Calculated properties

DFT-LDA run on Ba4CoCuO6 (C2/m) (remark: doubtful: it includes the strain energy of another functional's geometry) finished: alloy formation enthalpy from the Immm parent compounds Ba2CuO3 and Ba2CoO3 = -18.08 meV/atom